First-principles data

DFT-r2SCAN run on Ba4 O12 Sb3 Sr1 (Im-3m) (remark: metallic, and in good metals electrons carry most of the heat) finished: bulk over shear modulus = 1.74, longitudinal sound speed = 5.90 km/s, transverse sound speed = 3.37 km/s, mean sound speed = 3.74 km/s, Debye temperature = 448 K, minimum lattice thermal conductivity = 1.1 W/(m K)
DFT-r2SCAN run on N1 O1 Se2 Y3 (C2/m) finished: bulk over shear modulus = 1.74, longitudinal sound speed = 5.22 km/s, transverse sound speed = 2.98 km/s, mean sound speed = 3.31 km/s, Debye temperature = 358 K, minimum lattice thermal conductivity = 0.82 W/(m K)